First-principles data

CaAl2O4 (Fd-3m) | DFT (r2SCAN) | modulus of elasticity in shear 51 GPa | Young's modulus E 139 GPa
Al2KGeAs (Pnma) | r2SCAN+rVV10 | modulus of elasticity in shear 32 GPa | Young's modulus E 80 GPa
NbTi2GaScSbO12 (Cm) | DFT (r2SCAN) | modulus of elasticity in shear 100 GPa | Young's modulus E 257 GPa
P2S3 (P21/c) | r2SCAN+rVV10 | modulus of elasticity in shear 11 GPa | Young's modulus E 28 GPa
PdMn2O6 (Pnnm) | r2SCAN+U | modulus of elasticity in shear 117 GPa | Young's modulus E 299 GPa
LaCaSe2 (P4/mmm) | DFT (r2SCAN) | modulus of elasticity in shear 37 GPa | Young's modulus E 92 GPa
InS (P2/m) | DFT (r2SCAN) | modulus of elasticity in shear 18 GPa | Young's modulus E 44 GPa
Cu2SiSe3 (Cc) | DFT (r2SCAN) | modulus of elasticity in shear 32 GPa | Young's modulus E 83 GPa
Al2CS (I-42d) | DFT (r2SCAN) | modulus of elasticity in shear 75 GPa | Young's modulus E 186 GPa
Ta7AlN8 (Fm-3m) | DFT (r2SCAN) | modulus of elasticity in shear 129 GPa | Young's modulus E 343 GPa
Cr2AlGa2La3O12 (I-42d) | DFT (r2SCAN) | modulus of elasticity in shear 80 GPa | Young's modulus E 206 GPa
Sn2In3Cd6Cu3S14 (P1) | r2SCAN+rVV10 | modulus of elasticity in shear 19 GPa | Young's modulus E 50 GPa
SnInAsSe (P3m1) | r2SCAN+rVV10 | modulus of elasticity in shear 15 GPa | Young's modulus E 38 GPa
Tc4ZrMg (P63mc) | DFT (r2SCAN) | modulus of elasticity in shear 49 GPa | Young's modulus E 136 GPa
Ru3OsSi4 (Im-3m) | DFT (r2SCAN) | modulus of elasticity in shear 122 GPa | Young's modulus E 322 GPa
La10Se9S10 (P-4) | DFT (r2SCAN) | modulus of elasticity in shear 41 GPa | Young's modulus E 103 GPa
PbCoGeO4 (P63) | r2SCAN+U | modulus of elasticity in shear 23 GPa | Young's modulus E 59 GPa
AlRh4Mg3 (I41/amd) | DFT (r2SCAN) | modulus of elasticity in shear 78 GPa | Young's modulus E 200 GPa
V3Pb2O9 (P-3m1) | DFT (r2SCAN) | modulus of elasticity in shear 106 GPa | Young's modulus E 272 GPa
GdLuO4 (Cm) | DFT (r2SCAN) | modulus of elasticity in shear 59 GPa | Young's modulus E 158 GPa
Al2Sc5LuLa8O24 (P-1) | DFT (r2SCAN) | modulus of elasticity in shear 87 GPa | Young's modulus E 221 GPa
Ti2MnO5 (Cc) | r2SCAN+U | modulus of elasticity in shear 71 GPa | Young's modulus E 188 GPa
BeZnSn2As4 (I-4) | DFT (r2SCAN) | modulus of elasticity in shear 41 GPa | Young's modulus E 101 GPa
Al3RuMn (I4mm) | DFT (r2SCAN) | modulus of elasticity in shear 89 GPa | Young's modulus E 221 GPa